amorphous HfO₂ surface with an OH density of 6.7 nm⁻², reaction O-H* + Si2H6 → O-SiH3* + SiH4, supercell area of 1.19 nm² / rev-vdW-DF2//r2SCAN+rVV10 (remark: not checked against measurements; one patch of a glass that a learned potential made) / reaction energy before product desorption, relative to the separated reactants: -1.31 eV / reaction energy between isolated reactants and isolated products: -0.96 eV / by-product desorption energy: 0.35 eV